Calculated properties

- ZnLaPO (space group P4/nmm), -0.5% (100) biaxial strain: PET-OMAD-S (machine-learned potential) lowest Γ-point phonon frequency excluding acoustic modes (imaginary reported as negative) 45.59 cm⁻¹
- Ta₂ScLaO₈ (space group Cm): MACE-MPA-0 (machine-learned potential) lowest Γ-point phonon frequency excluding acoustic modes (imaginary reported as negative) 64.31 cm⁻¹
- AgBa₂Sb (space group Fm3̄m): PBE+D3 (remark: doubtful) lowest Γ-point phonon frequency excluding acoustic modes (imaginary reported as negative) 72.66 cm⁻¹
- antiperovskite SnSr₃O (space group Pm3̄m), under uniaxial strain of -1% in the [110] direction: PET-MAD-S 1.6 (machine-learned potential) lowest Γ-point phonon frequency excluding acoustic modes (imaginary reported as negative) 88.03 cm⁻¹
- MoSeTe (space group P6̄m2): PET-OMat-S+D3(BJ) (machine-learned potential) lowest Γ-point phonon frequency excluding acoustic modes (imaginary reported as negative) 27.82 cm⁻¹
- AlGa₂InSb₄ (space group Pmm2), under an applied pressure of 2 GPa: PET-OMat-S (machine-learned potential) lowest Γ-point phonon frequency excluding acoustic modes (imaginary reported as negative) 37.22 cm⁻¹
- NaHF₂ (space group R3̄m): PBE+D4 lowest Γ-point phonon frequency excluding acoustic modes (imaginary reported as negative) 153.0 cm⁻¹, direction-averaged optical dielectric constant 1.711, orientationally averaged refractive index in the long-wavelength limit 1.308, birefringence n∥ − n⊥ relative to the optic axis 0.077 [experiment: refractive index 1.33 (single crystal, at 589 nm, along c)]
- cubic LaAlO3 (space group Pm-3m), +1% biaxial strain in the (001) plane: GGA-PBE lowest Γ-point phonon frequency excluding acoustic modes (imaginary reported as negative) 127.2 cm⁻¹
- half-Heusler CoTiSb: GGA-PBE lowest Γ-point phonon frequency excluding acoustic modes (imaginary reported as negative) 227.4 cm⁻¹, direction-averaged optical dielectric constant 20.39, orientationally averaged refractive index in the long-wavelength limit 4.516, birefringence n∥ − n⊥ relative to the optic axis 0.000
- ordered HgSe₀.₅Te₀.₅ (space group P4̄m2), fixed Cd₂SeTe cell: Stillinger-Weber (force field) lowest Γ-point phonon frequency excluding acoustic modes (imaginary reported as negative) 58.24 cm⁻¹
- GaLu3O6 (space group R3): MACE-MPA-0 (machine-learned potential) lowest Γ-point phonon frequency excluding acoustic modes (imaginary reported as negative) 112.3 cm⁻¹
- HfGeO₄ (space group P4̄2₁m): SevenNet-0 (machine-learned potential) lowest Γ-point phonon frequency excluding acoustic modes (imaginary reported as negative) 108.3 cm⁻¹
- wurtzite GaSb (space group P6₃mc): GGA-PBE lowest Γ-point phonon frequency excluding acoustic modes (imaginary reported as negative) 39.09 cm⁻¹
- ZrGeO₄ (space group Cmmm): GGA-PBE lowest Γ-point phonon frequency excluding acoustic modes (imaginary reported as negative) 131.8 cm⁻¹, direction-averaged optical dielectric constant 4.968, orientationally averaged refractive index in the long-wavelength limit 2.229
- LaBi2 (space group Cmmm): MACE-MPA-0 (machine-learned potential) lowest Γ-point phonon frequency excluding acoustic modes (imaginary reported as negative) 29.59 cm⁻¹
- MnCoTe2 (space group Pmma): SevenNet-l3i5 (machine-learned potential) lowest Γ-point phonon frequency excluding acoustic modes (imaginary reported as negative) -81.61 cm⁻¹
- Zn2HfO4 (space group Fd-3m): SevenNet-0+D3(BJ) (machine-learned potential) lowest Γ-point phonon frequency excluding acoustic modes (imaginary reported as negative) 104.8 cm⁻¹
- WMoS2Se2, sheet: Stillinger-Weber (force field) lowest Γ-point phonon frequency excluding acoustic modes (imaginary reported as negative) 74.99 cm⁻¹
- zinc blende InAs (space group F4̄3m), -1.2% (111) biaxial strain: PBEsol+D3(BJ) lowest Γ-point phonon frequency excluding acoustic modes (imaginary reported as negative) 224.7 cm⁻¹
- alpha-CdSO4 (space group Pmn21), +3% biaxial strain in the (001) plane, other dimensions held: PET-OMAD-S (machine-learned potential) lowest Γ-point phonon frequency excluding acoustic modes (imaginary reported as negative) 63.79 cm⁻¹
- InCoAu₂ (space group P3m1): SevenNet-l3i5 (machine-learned potential) lowest Γ-point phonon frequency excluding acoustic modes (imaginary reported as negative) 33.49 cm⁻¹
- B₂PN (space group P4̄m2): GGA-PBEsol lowest Γ-point phonon frequency excluding acoustic modes (imaginary reported as negative) 402.6 cm⁻¹
- In4PAs3 (space group P-43m), +1.6% uniaxial strain along [111], other dimensions held: GFN1-xTB (tight binding) lowest Γ-point phonon frequency excluding acoustic modes (imaginary reported as negative) 26.55 cm⁻¹
- pretulite (ScPO₄), -1% (001) biaxial strain: GGA-PBEsol lowest Γ-point phonon frequency excluding acoustic modes (imaginary reported as negative) 112.5 cm⁻¹, direction-averaged optical dielectric constant 3.861, orientationally averaged refractive index in the long-wavelength limit 1.965, birefringence n∥ − n⊥ relative to the optic axis 0.127
- TiAlSnLaO₆ (space group F4̄3m): GGA-PBE lowest Γ-point phonon frequency excluding acoustic modes (imaginary reported as negative) -146.5 cm⁻¹
- HfZr3O8 (space group Pmm2), +1% biaxial strain in the (010) plane: GGA-PBE lowest Γ-point phonon frequency excluding acoustic modes (imaginary reported as negative) -40.02 cm⁻¹
- MgH₄O₂Cl₂ (space group C2/m), [001]–[010] shear strain: +3.38%: GGA-PBE lowest Γ-point phonon frequency excluding acoustic modes (imaginary reported as negative) 57.04 cm⁻¹, direction-averaged optical dielectric constant 2.459, orientationally averaged refractive index in the long-wavelength limit 1.568
- ordered Mg₀.₅Zn₀.₅O (space group Pmn2₁), -0.8% (001) biaxial strain: GGA-PBE lowest Γ-point phonon frequency excluding acoustic modes (imaginary reported as negative) 108.5 cm⁻¹, direction-averaged optical dielectric constant 3.722, orientationally averaged refractive index in the long-wavelength limit 1.929
- GaInPSb (space group Pmm2), -1.6% (010) biaxial strain: PET-MAD-S 1.6 (machine-learned potential) lowest Γ-point phonon frequency excluding acoustic modes (imaginary reported as negative) 61.06 cm⁻¹
- AgSrOF (space group P4/nmm): SevenNet-0 (machine-learned potential) lowest Γ-point phonon frequency excluding acoustic modes (imaginary reported as negative) -146.4 cm⁻¹
- LiCdAuSn (space group F-43m): PET-MAD-S 1.6 (machine-learned potential) lowest Γ-point phonon frequency excluding acoustic modes (imaginary reported as negative) 87.73 cm⁻¹
- rutile SnO₂ (space group P4₂/mnm), +2.4% (110) biaxial strain: rigid-ion Morse (force field) lowest Γ-point phonon frequency excluding acoustic modes (imaginary reported as negative) 164.6 cm⁻¹